| Formula | Symmetry | Functional | Result |
|---|---|---|---|
| NiAu8 | I4/mmm | r2SCAN | states at Fermi level with spin-orbit coupling 0.37 per eV per atom |
| Al₃Au₂Sr₃ | #63 | r2SCAN | volume 26.8 Å³/atom |